Computed values

Calculations on a neutral Se interstitial (Se_i) in rhombohedral antimony(III) selenide (Sb-rich limit, 35-atom supercell) with PBE+D3(BJ) yield an E_form of 2.2 eV.

Calculations on a neutral Ge-on-Sn antisite (Ge_Sn) (site 2 of 2) in Sn3GeO8 (space group Immm, #71) (24-atom supercell, referenced to the pure elements) with SevenNet-l3i5 (machine-learned potential) yield an E_form of 0.5 eV.

With vdW-DF-cx, we obtain for a neutral Al vacancy defect (Vac_Al) (site 1 of 8) in Ti3MoAl8 (space group Imm2, #44) (24-atom supercell, referenced to the pure elements) (remark: doubtful: it includes the strain energy of another functional's geometry) an E_form of 2.0 eV.

With PBE+D3(BJ), we obtain for a neutral Te vacancy defect (Vac_Te) (next to 1 Bi and 5 Sb) in BiSb3Se2Te4 (space group P1, #1) (30-atom supercell, referenced to the pure elements) an E_form of 1.7 eV.

With PBEsol+D3, we obtain for the neutral Li interstitial (Li_i) in In4Se3S (space group P3m1, #156) (32-atom supercell, referenced to the pure elements) (remark: doubtful: it includes the strain energy of another functional's geometry) an E_form of -0.8 eV.

With PBE+D3(BJ), we obtain for a neutral S vacancy defect (Vac_S) in MgHgS2 (space group P-4m2, #115) (32-atom supercell, referenced to the pure elements) (remark: doubtful: it includes the strain energy of another functional's geometry) an E_form of 2.5 eV.

With DFT (r2SCAN), we obtain for a neutral O vacancy defect (Vac_O) (site 1 of 2) in YSi2TaO8 (space group I-4m2, #119) (36-atom supercell, referenced to the pure elements) an E_form of 6.1 eV.

With PET-OMAD-S (machine-learned potential), we obtain for the neutral Li interstitial (Li_i) in Cd2STe (space group P3m1, #156) (biaxial ε∥ = -0.75%, (0001) plane in the ordered lattice's basis, cell size 36 atoms, μi at pure-element values) an E_form of -0.8 eV.

With PET-OMat-S (machine-learned potential), we obtain for a neutral Hf-on-Nb antisite in HfNbS4 (space group P-3m1) (24-atom cell, from the pure elements) (remark: doubtful: it includes the strain energy of another functional's geometry) an E_form of -1.7 eV.

With DFT (PBE), we obtain for a neutral Mn vacancy defect (Vac_Mn) (site 1 of 3) in Mn5O8 (space group C2/m, #12) (Mn-rich limit, 26-atom supercell) (remark: doubtful: this method may have relaxed the cell to another structure than the given one) an E_form of 2.7 eV.

Calculations on a neutral N vacancy defect (Vac_N) (next to 1 In, 4 Sc and 1 Y) in YSc6InN8 (space group Cmmm, #65) (32-atom supercell, referenced to the pure elements) with DFT (PBE) yield an E_form of 2.4 eV.

Calculations on a neutral Ga vacancy (site 2 of 3) in In2Ga3Sb5 (space group P1) (30-atom cell, from the pure elements) with r²SCAN+D3(BJ)-ATM (remark: doubtful: it includes the strain energy of another functional's geometry) yield an E_form of 2.4 eV.